{"compound": "Ca2TaWN5", "space_group": "Cmc21", "method": "r²SCAN", "maximum longitudinal piezoelectric stress coefficient [C/m²]": 0.48, "max. longitudinal piezo coefficient d [pC/N]": 13.6, "largest shear piezoelectric strain coefficient [pC/N]": 26.4, "absolute hydrostatic piezoelectric constant d_h [pC/N]": 11.7, "longitudinal g_max [mV m/N]": 93.0, "largest squared electromechanical coupling coefficient for thickness vibration [%]": 1.7}
{"compound": "α-Li2MnSnS4", "method": "r2SCAN and HSE06", "maximum longitudinal piezoelectric stress coefficient [C/m²]": 0.32, "max. longitudinal piezo coefficient d [pC/N]": 7.2, "largest shear piezoelectric strain coefficient [pC/N]": 10.6, "absolute hydrostatic piezoelectric constant d_h [pC/N]": 0.5, "longitudinal g_max [mV m/N]": 106, "largest squared electromechanical coupling coefficient for thickness vibration [%]": 2.1}
{"compound": "trigonal TiMoTe3F", "space_group": "P3m1, No. 156", "method": "r2SCAN+rVV10 and HSE06", "maximum longitudinal piezoelectric stress coefficient [C/m²]": 0.36, "max. longitudinal piezo coefficient d [pC/N]": 9.7, "largest shear piezoelectric strain coefficient [pC/N]": 10.5, "absolute hydrostatic piezoelectric constant d_h [pC/N]": 6.6, "longitudinal g_max [mV m/N]": 143, "largest squared electromechanical coupling coefficient for thickness vibration [%]": 4.7}
{"compound": "monoclinic AgSO3F", "space_group": "P2_1, No. 4", "method": "r²SCAN", "maximum longitudinal piezoelectric stress coefficient [C/m²]": 0.11, "absolute hydrostatic piezoelectric constant d_h [pC/N]": 1.2, "longitudinal g_max [mV m/N]": 195, "largest squared electromechanical coupling coefficient for thickness vibration [%]": 0.8, "maximum e_31,f [C/m²]": 0.23, "highest figure of merit for piezoelectric energy harvesting [GPa]": 0.93}